DFT results

According to r²SCAN, the 119Sn Mössbauer spectrum of Pd9AlSn2 [P4/mmm] has an isomer shift (IS) at the Sn site relative to CaSnO3 or SnO2 of 1.70 mm/s, a quadrupole splitting ΔE_Q of Sn of -0.06 mm/s, a main component V_zz of the EFG tensor at Sn of 0.78 ×10²¹ V/m² and a quadrupole asymmetry parameter for tin of 0.00.

At the r²SCAN level, tetragonal PdRu3Y4 [P4/mmm] shows a 4d-projected local density of states at the Fermi level per eV per yttrium atom of 0.39, a 4d-projected local density of states at the Fermi level per eV per ruthenium atom of 0.40 and a 4d-projected local density of states at the Fermi level per eV per palladium atom of 0.19.